Computed values

Crystal	Space group	System	Theory	Remark	Result	observed
Sc₅GeTe₄(110) surface	I4/m, No. 87	t_film = 12.9 Å	optPBE-vdW	doubtful: it includes the strain energy of another functional's geometry	specific surface energy 0.6 J m-2	-
ordered Hg₀.₅Zn₀.₅Se	I4̄2d, No. 122	-	N12-SX	-	theoretical Eg (direct) 0.919 eV	-
InGa4As4Sb	Imm2	-	PET-OMAD-S (machine-learned potential)	-	lowest optical phonon frequency at Γ (imaginary shown as negative) 45.64 1/cm	-
TaC	I4/mmm, No. 139	neutral vacancy on the tantalum sublattice (V_{Ta}), 32-atom supercell at -1.6% (001) epitaxial strain	r²SCAN+rVV10	-	density of states within about 0.4 eV of the Fermi energy 0.296 states/eV per atom	-
CdAg₂SiS₃Te	Cm, No. 8	-	PBEsol	-	directional harmonic mean hole mass ⟨1/mh*⟩⁻¹ 0.686 m_0; Voigt–Reuss–Hill shear modulus 16.83 GPa; VRH Young's modulus 45.79 GPa; Poisson's ratio νH in the Hill approximation 0.360; polycrystalline longitudinal elastic wave velocity vl 3.868 km/s	-
Cu₂O(101) surface	P4₃2₁2, No. 96	t_film = 3.5 Å	HSE06	-	work function 5.2 eV	Cu2O (Pn-3m): work function = 4.9 eV (photoemission spectroscopy)
CuSO4	P21/m	-	PBEsol+D3	not the ground state	theoretical energy gap 0.2 eV	-
Al₂AuAgO₄	P6̄m2, No. 187	neutral vacancy on the gold sublattice (V_{Au}), relative to the pure elements, supercell of 32 atoms	SOGGA	-	E_form 0.3 eV	-
Au2Cu	I4/mmm	(001) surface, 21.9 Å film	v2-sregTM	-	work function 4.9 eV	-
SrAu2ZnGa	I-4m2	(100) surface, 8.6 Å film	HSE06	doubtful: it includes the strain energy of another functional's geometry	specific surface energy 0.8 J m-2	-
Cu₄Ni₃Hf₂(001) surface	C2/m, No. 12	t_film = 18.1 Å	SG4	doubtful: it includes the strain energy of another functional's geometry	specific surface energy 1.9 J m-2	-
Pb₃MoO₈	Immm, No. 71	-	r2SCAN	-	volumetric mass density 8.255 g cm⁻³; mean nearest-neighbour (NN) spacing 2.034 Å; unit-cell parameter a 6.817 Å; length of lattice vector b 7.018 Å; c-axis length 7.111 Å; average bond length from Pb to its 6 closest atoms 2.259 Å	-